WC gives the (010) face of CoRhAs2 (P21/m) (slab thickness = 7.0 Å) (remark: doubtful) a density of states within about 0.2 eV of the Fermi level of 0.650 states/eV per atom.
DFT-LDA gives a (100) film of Ag4Al3 (about 11 Å thick ({211} on the underlying cubic axes), with Li for the outermost Ag) a density of states within about 0.2 eV of the Fermi level of 0.297 states/eV per atom.
WC predicts that the (010) face of Ti3Ru3Ni2Al2 (Amm2) (slab thickness = 6.2 Å) has a density of states within about 0.2 eV of the Fermi level of 0.767 states/eV per atom.
GGA-PBEsol gives the (101) face of Nb2Co2In (P4/mbm) (slab thickness = 5.6 Å) a density of states within about 0.2 eV of the Fermi level of 0.919 states/eV per atom.
DFT-LDA gives the (010) face of Sc6PAs5 (C2/m) (slab thickness = 17.1 Å) a density of states within about 0.2 eV of the Fermi level of 0.203 states/eV per atom.
DFT-LDA predicts that the (110) face of ordered Ba0.5Ca0.5 (P4/nmm) (slab thickness = 9.9 Å) has a density of states within about 0.2 eV of the Fermi level of 0.855 states/eV per atom.
r2SCAN+D3(BJ) predicts that the (010) face of Si4C3Ge (Pmn21) (slab thickness = 11.5 Å) has a density of states within about 0.2 eV of the Fermi level of 0.224 states/eV per atom.
HSE predicts that the (11-20) face of RuNi2Cu (R3m) (slab thickness = 3.8 Å) (remark: doubtful) has a density of states within about 0.2 eV of the Fermi level of 0.263 states/eV per atom.
r2SCAN+D3(BJ) predicts that the (10-10) face of Mo2Zn (P-3m1) (slab thickness = 19.1 Å) has a density of states within about 0.2 eV of the Fermi level of 0.581 states/eV per atom.
GGA-PBEsol predicts that the (010) face of SrCaAuAl (Amm2) (slab thickness = 8.7 Å) has a density of states within about 0.2 eV of the Fermi level of 0.846 states/eV per atom.
r2SCAN+SOC predicts that the (001) surface of CaPdIn2 (Cmcm) (7.7 Å film) (remark: doubtful) has a density of states within about 0.2 eV of the Fermi level of 0.590 states/eV per atom.
HSE gives the (100) surface of La2Rh2Bi (P4/mbm) (11.5 Å film) (remark: doubtful) a density of states within about 0.2 eV of the Fermi level of 0.425 states/eV per atom.
GGA-PBEsol predicts that the (110) face of Ca2Pd2Au3 (C2/m) (slab thickness = 12.0 Å) has a density of states within about 0.2 eV of the Fermi level of 0.336 states/eV per atom.
HSE gives the (110) surface of Ti3SiO (Cmcm) (9.0 Å film) a density of states within about 0.2 eV of the Fermi level of 0.443 states/eV per atom.
GGA-PBEsol gives the (10-10) face of ZrTa2 (P63/mmc) (slab thickness = 14.4 Å) a density of states within about 0.2 eV of the Fermi level of 1.348 states/eV per atom.
GGA-PBEsol predicts that the (001) face of Sc4AsSe4 (I4/m) (slab thickness = 8.1 Å) has a density of states within about 0.2 eV of the Fermi level of 0.327 states/eV per atom.